Computed values

formula; symmetry; case; functional; formation energy per atom [eV atom⁻¹]
CuTaWO7; #2; -; r²SCAN+rVV10; -2.1
PdAg2; #164; -; r²SCAN; -0.1
AuRuF7; #12; -; r²SCAN+rVV10; -1.6
Ti6Mo2Fe11; #187; -; r²SCAN; -0.2
CdInSnMoO6; #146; -; r²SCAN+U; -1.8
Mg2Ti(CN2)N2; #164; -; r²SCAN+rVV10; -1.2
AuGaZrO4; #2; -; r²SCAN; -2.3
Ag2ScCl7; #12; -; r²SCAN+rVV10; -1.3
Au2ZrTiO5; #2; -; r²SCAN+U; -2.3
ScAlTiO5; #36; -; r²SCAN; -3.5
Lu2Zn2O5; #10; -; r²SCAN; -2.8
Ga3P4; #1; NM calculation; r²SCAN+rVV10; -0.4
CuTiS2; #160; NM calculation; r²SCAN+rVV10; -1.1
Th3Zr2Sb2S; P4/mmm; -; r²SCAN; -1.0
Cr4B; Cmcm; -; r²SCAN; -0.2
InNbWN4; #156; -; r²SCAN; -0.5